Computed values

When an Ir-on-Ge substitution in ordered GeSe0.75S0.25 (space group P-1) (an ordered alloy, on the 2i site with 1 S + 2 Se neighbours at a mean 2.53 Å) is calculated with r2SCAN+rVV10 with HSE06 band edges (remark: a charge may not be stable; such peaks were too low in GaN), the emission peak energy for radiative electron capture in charge state 0 is 0.44 eV.